Calculations on PdAcH₃ (#221) with DFT-PBEsol yield an ω_log of 19.3 meV and an electron–phonon coupling constant times mean square phonon energy of 737 meV². With DFT-PBEsol, we obtain for AuBa₃ (#71) an ω_log of 5.1 meV and an electron–phonon coupling constant times mean square phonon energy of 11 meV². With DFT-PBEsol, we obtain for PbSc₃C (#221) an ω_log of 28.0 meV and an electron–phonon coupling constant times mean square phonon energy of 204 meV². With DFT-r2SCAN, we obtain for Cu₂LiP₂ (#139) an ω_log of 18.8 meV and an electron–phonon coupling constant times mean square phonon energy in r2SCAN of 146 meV².